First-principles data

Y2Zn6Ge3 [P-62m], (10-10) surface, 6.5 Å film / PBEsol / surface energy: 1.1 J/m2
Zr<sub>2</sub>NbAu [P4/mmm, No. 123], (110) surface, t<sub>film</sub> = 9.7 Å / MACE-MPA-0 (machine-learned potential) / surface energy: 1.5 J/m2
Rh<sub>5</sub>Al [P4/mmm, No. 123], (110) surface, t<sub>film</sub> = 7.7 Å / PET-OMat-S (machine-learned potential) / surface energy: 2.1 J/m2
La<sub>2</sub>Fe<sub>2</sub>P<sub>2</sub>N [C2/m, No. 12], (110) surface, t<sub>film</sub> = 10.4 Å / PET-OMat-S (machine-learned potential) / surface energy: 1.1 J/m2